A-site-ordered quadruple perovskite Ti4Hg3PbO12 in #204 / Meep, on r2SCAN+rVV10 with the gap of HSE06 / flat-lens zone efficiency at λ = 633 nm: 74 %
AsTe2 in #14 / r2SCAN+rVV10 / shear modulus of elasticity: 12 GPa / E-modulus: 29 GPa
FeCoO3 in #62, (110) face / r2SCAN+U / surface energy per unit area: 1.94 J/m²
Sr3La2O6 in C2/m / r²SCAN / total magnetic moment per atom: 0.00 μ_B/atom